First-principles data

With r2SCAN's bands fitted to HSE06's (without spin-orbit coupling), we obtain for pyrite-type OsTe$_{2}$ (temperature: 600, bands: hse06, doping: 21) a signed HSE06 gap of the bands employed (negative when valence and conduction bands overlap) of 0.48 eV.

With r2SCAN's bands fitted to HSE06's (without spin-orbit coupling), we obtain for cubic La$_{3}$Au$_{3}$Bi$_{2}$Sb$_{2}$ (lanthanum gold bismuth antimonide) (I2$_{1}$3) (temperature: 900, bands: hse06, doping: 20) a signed HSE06 gap of the bands employed (negative when valence and conduction bands overlap) of 0.80 eV.